Crystal & Space group & System & Functional & Theoretical energy gap [eV] \\
\hline
ordered Ta₀.₅Nb₀.₅Au₄Ag & P4/mmm & -0.75% [001] uniaxial strain & r2SCAN meta-GGA & 0.00 \\